{"formula": "alpha-NaAlO2", "sg": "R-3m", "case": "+1% uniaxial strain along [1-100]", "xc": "PBEsol", "remark": "doubtful", "reciprocal of the direction-averaged inverse hole effective mass [mₑ]": 2.138}
{"formula": "Fe6B2Sn5", "sg": "Amm2", "xc": "PBE", "volume per atom [Å³/atom]": 14.8}